Computed values

ZrGe2O6 [C222]
functional: DFT (PBEsol)
cell volume per atom: 19.4 Å^3/atom

L11 NiCu(11-20), 6.2 Å slab
functional: DFT (PBEsol)
mean NN distance: 2.394 Å
distance between the top and bottom atomic planes of the slab: 4.919 Å
min. internuclear distance: 2.336 Å